Computed values

Crystal & System & Functional & Remark & Log10 of the permeability in mol/(m s Pa) (that cell's, dilute gas, 200 °C) & Log10 of the permeability in mol/(m s Pa) (that cell's, dilute gas, 400 °C) & Log10 of the permeability in mol/(m s Pa) (that cell's, dilute gas, 900 °C) \\
\hline
SiO2 glass & one Cl2 molecule, single-cell bottleneck in a ring containing 8 silicon and 8 oxygen atoms, center-to-nearest-atom distance 2.08 Å in the pristine glass, closest approach 2.78 Å between Cl and O & transition-state theory on r2SCAN+rVV10 & not checked against measurements; a learned potential made the glass; uncertain by an order of magnitude or more; a real film may be far more permeable & -29.5 & -25.6 & -21.5 \\